{"compound": "(001) tetragonal intermetallic Ir₈Pd surface", "space_group": "I4/mmm", "system": "3.8 Å thick", "method": "r²SCAN", "vacuum work function [eV]": 5.7}
{"compound": "rhombohedral vanadium hafnium tantalum carbide (VHf₂TaC₄)", "space_group": "R3̄m", "system": "(112̄0) slab, 4.7 Å thick", "method": "r²SCAN+SOC", "computed band-gap energy [eV]": 0.0}
{"compound": "monoclinic intermetallic AgCuNiSn", "space_group": "P2₁/m", "method": "MACE-MPA-0 (machine-learned potential)", "remark": "without LO-TO splitting", "top zone-centre optical mode [1/cm]": 192}
{"compound": "(101̄0) hexagonal intermetallic Sc₃Rh₂In₃ surface", "space_group": "P6̄2m", "system": "12.8 Å thick", "method": "rMS-RPBEl", "vacuum work function [eV]": 3.3}
{"compound": "(100) tetragonal sodium tetraiodoaluminate surface", "space_group": "I4̄", "system": "7.1 Å thick", "method": "r²SCAN+rVV10", "ionization energy [eV]": 6.8}
{"compound": "monoclinic rubidium telluride (Rb₂Te₅)", "space_group": "C2/m", "system": "neutral interstitial rubidium (Rbᵢ), 28 atoms per supercell", "method": "rev-vdW-DF2", "computed highest occupied to lowest unoccupied eigenvalue gap [eV]": 0.000}
{"compound": "tetragonal sodium niobium fluoride (Na₂NbF₆)", "space_group": "P4₂/mnm", "system": "tin dopant on a niobium site (Sn_Nb), 1/4 substitution", "method": "GGA-PBEsol", "substitution energy E_sub [eV]": 1.8}
{"compound": "intermetallic CaNi₂Ga₂", "system": "(100)-oriented film, approximately 8 Å thick", "method": "vdW-DF3-opt2", "vacuum work function [eV]": 4.1}
{"compound": "β-copper gallium oxide", "system": "zinc dopant on a copper site (Zn_Cu), 1/8 substitution", "method": "GGA-PBEsol", "computed highest occupied to lowest unoccupied eigenvalue gap [eV]": 0.000}
{"compound": "hexagonal intermetallic Au₆AgSn", "space_group": "P6̄m2", "system": "neutral interstitial hydrogen (Hᵢ), 24 atoms per supercell, pure elements as reference", "method": "vdW-DF2", "remark": "doubtful: it includes the strain energy of another functional's geometry", "formation energy [eV]": 1.5}
{"compound": "orthorhombic HfSn₂GeO₈", "space_group": "Cmmm", "method": "HISS", "computed largest Eg near the Fermi energy [eV]": 4.759, "computed highest occupied to lowest unoccupied eigenvalue gap [eV]": 4.759}
{"compound": "(112̄0) trigonal intermetallic AgCuAl₄ surface", "space_group": "P3m1", "system": "5.7 Å thick", "method": "HISS", "computed band-gap energy [eV]": 0.0}